According to DD-PBE0 on HSE06 geometries, Cu on Ga's site in wurtzite GaN in P63mc (charge -1, spin 1/2, about Cs symmetry, nucleus: Ga with 4 N at 1.90 to 1.96 Å, 3.17 Å from the atom with the most spin, mean of 2 alike) (remark: the isotropic part lacks core polarization) has an isotropic hyperfine parameter a(⁶⁹Ga) of -6.54 MHz and a b(⁶⁹Ga) (axial hf term, A∥ = a + 2b) of 0.52 MHz.